First-principles data

Compound, Space group, System, Method, Result
In2S2Se, R-3m, -, PET-OMat-S+D3(BJ) (machine-learned potential), enthalpy of formation -0.60 eV per atom
CaTi2Ir2, I4/mmm, at 2.5 GPa, r2SCAN+SOC, DOS near E_F (about ±0.2 eV) 0.670 states/eV per atom
B2CS, I-42d, -, DFT (PBEsol), cell volume per atom 8.7 A^3/atom
Ta2GeSi3, C2, -, r2SCAN meta-GGA, density 9.587 g/cm³; average nearest-neighbour interatomic distance 2.549 Å; a 4.813 Å; b 8.627 Å; c lattice constant 4.951 Å; conventional unit cell angle β 119.1 °
Ge3Si5, R3m, -, GFN1-xTB (tight binding), cell volume per atom 22.8 A^3/atom
MgYCo4, F-43m, -, HSE06 hybrid DFT, cell volume per atom 15.4 A^3/atom
Zn2GeSiN4, I-42m, -2% uniaxial strain along [001], DFT (PBEsol), minimum optical phonon frequency ω_min at the Γ point (imaginary modes negative) 183.4 cm^-1
ScAlGa, Cmcm, on the lattice of ScAlSi, HSE06 hybrid DFT, DOS near E_F (about ±0.2 eV) 0.406 states/eV per atom